Computed values

monoclinic HfO2(001) film on an amorphous SiO2 substrate, O atom (bonded to 1 H at 1.03 Å, 1 Si at 1.63 Å and 1 Hf at 2.17 Å; bonded to the added H; 0.8 Å into the amorphous SiO2 from the interface) at interstitial H (charge +1; 0.6 Å into the amorphous SiO2 from the interface) in a stack / r²SCAN ΔSCF on HSE06 geometries (remark: atoms' shifts narrowly missed their lab check; one small model of the interface) / O 1s CLS vs. the same atom with the defect absent: 2.64 eV
CF2 on NH2-functionalized α-cristobalite SiO2(101) (4.9 NH2 per nm²), coverage 0.61 per nm², intact / r²SCAN+rVV10 (remark: the surface is metastable, as it has a lower form; at best metastable, as a reacted form is lower in r2SCAN+rVV10) / min. d(C–N), adsorbate C to surface N: 1.54 Å / largest change in C–F bond distance upon adsorption: 0.101 Å